We ran HSE06 on the point defect Sn_{Hf} in baddeleyite-type hafnium(IV) oxide (charge -1, spin 1/2, about C1 symmetry, nucleus: O with 3 Hf at 2.09 to 2.21 Å and 1 Sn at 2.36 Å, 2.36 Å from the atom with the most spin) (remark: this charge is never the stable one) and found that its ¹⁷O principal hyperfine coupling constant (smallest in magnitude) is -55.2 MHz, its ¹⁷O HFC principal value Aii (second largest in magnitude) is -55.5 MHz, its principal component of A(¹⁷O) with the largest absolute value is -73.8 MHz and its core spin-polarisation contribution to A_iso(¹⁷O) is 3.95 MHz.
We ran HSE06 (partly with r2SCAN force constants) + T-matrix and Boltzmann transport on the point defect Fe_{In} in ZnInGaO4 (IGZO) (#160) (ordered supercell, charge state 0, 5 unpaired spins, 1E+20 defects/cc, isotropic average) (remark: the same calculation in r2SCAN missed its lab check; leaves out scattering by the defect's spin or reorientation; the real, disordered material conducts heat much less well) and found that its lattice thermal conductivity κL at 300 K for a boundary mean free path of 20 nm is 5.65 W/mK, its lattice thermal conductivity κL at 300 K for a boundary mean free path of 100 nm is 10.1 W/mK and its lattice thermal conductivity κL at 300 K for a boundary mean free path of 1000 nm is 17.2 W/mK.